Simulation summary

With r²SCAN+rVV10, we obtain for a 2D form of Mg2NiBr6 (magnesium nickel bromide) (C2/m) (2 layers) an ionisation energy of 7.01 eV.